Computed values

θ-aluminum(III) oxide, pair made of Si at the Al position and Si at the Al position (Si_Al–Si_Al), Cs geometry, charge q = 0; DFT-r2SCAN; average Si–O distance over 2 neighbors for the second of the defect's two Si atoms: 1.750 Å; mean separation of one of the defect's two silicon atoms from 2 neighbouring oxygen atoms: 1.751 Å; total magnetic moment (spin contribution): 0 μ_B
ordered Hf₀.₅Zr₀.₅O₂ (No. 7), pair made of an O vacancy and Si at the Hf position (V_O–Si_Hf), polar orthorhombic phase, alternating Hf and Zr (001) planes, -1 charge state, 3-fold coordinated O site, C1 symmetry; PBEsol at r2SCAN's lattice; average Si–O bond length over 2 bonds to the defect Si: 1.743 Å